Simulation summary

When B27 FeB (-0.8% (001) biaxial strain) is calculated with BLYP, the magnetic moment is 0.6 μB/atom. Experimentally, unstrained FeB (Pnma) has a saturation moment per atom of 0.56 μB (extrapolated to 0 K).
We ran DFT (LDA) on a freestanding sheet of HfSTe (both in-plane lattice constants changed by +1.2%) and found that its theoretical band gap is 0.0 eV.
We ran DFT (r2SCAN) on monoclinic Zr2WTiSi4 in No. 6 and found that its density of states within about 0.2 eV of the Fermi level is 0.474 states/eV per atom.
We ran DFT-PBE on tetragonal In5N2Sb3 in No. 119 (+1.6% (001) biaxial strain) and found that its strain normal to the (001) plane is -2.367 %.